Simulation summary

- SbICl₆ (space group P-42₁m): r2SCAN+rVV10 (remark: doubtful) hole mass (harmonic mean over directions) 5.013 m_e
- ZnMg₃STe₃ (space group R3m): LDA hole mass (harmonic mean over directions) 0.322 m_e